First-principles data

α-cristobalite SiO2(101) with 4.9 single silanols per nm², etch step (*O)3Si(NH2) + HF(g) → (*O)3SiF + NH3(g) (HF replacing NH2), 1.63 nm² cell | transition-state theory on RPBE//r²SCAN+rVV10 (remark: r2SCAN+rVV10 missed its lab check on barriers) | common logarithm of the rate in s⁻¹ per empty site for crossing the barrier from the gas at 1 Torr and 250 °C -3.1 | common logarithm of the rate in s⁻¹ per empty site for crossing the barrier from the gas at 1 Torr and 600 °C -1.0 | log10 of the rate constant in s⁻¹ for passage from the adsorbed state through the TS at 25 °C -5.9 | log10 of the rate constant in s⁻¹ for passage from the adsorbed state through the TS at 250 °C 2.2 | log10 of the rate constant in s⁻¹ for passage from the adsorbed state through the TS at 600 °C 6.4